Simulation summary

* Si(111), with one H on each top Si atom, etch step (*Si)GeH2Cl + H2O(g) → *SiH + GeH2Cl(OH)(g) (H2O breaking the last Ge-Si back bond), 1.15 nm² cell: r2SCAN+rVV10 (remark: this method missed its lab check on barriers; a lower path may exist) forward barrier from the adsorbed state 1.77 eV, saddle-point energy relative to the separated-reactant asymptote 1.53 eV, reverse barrier from the adsorbed products 1.46 eV
* adsorbed cyclo[C(CH3)(O)CHCHCHCH] → adsorbed methylcyclopentadienyl + adsorbed oxygen on Pt(111): harmonic transition-state theory on r2SCAN+rVV10//rev-vdW-DF2 (remark: the same calculation in rev-vdW-DF2 missed its lab check on barriers) 200 °C forward rate constant, log10(k/s⁻¹) 3.8, 300 °C forward rate constant, log10(k/s⁻¹) 5.5, 400 °C forward rate constant, log10(k/s⁻¹) 6.6, 300 °C reverse rate constant per site at unit coverages, log10(k/s⁻¹) 2.1